Calculated properties

crystal & case & theory & remark & energy gain per atom on clustering of isolated adatoms (positive if clustering is favourable) [eV] & energy to remove one atom from the cluster as an isolated adatom [eV] \\
\hline
cluster of 2 Co atoms on α-cristobalite SiO2(101) terminated by 2.4 OSi(CH3)3 and 2.4 OH groups per square nanometer & lowest form found, unreacted with the surface & HSE06+D3(BJ)//r²SCAN+rVV10 & the same calculation in r2SCAN+rVV10 missed its lab check; may include a change of the surface itself; an atom lies within the surface; rests on an intact structure that is metastable against reacting with the surface & 0.64 & 1.27 \\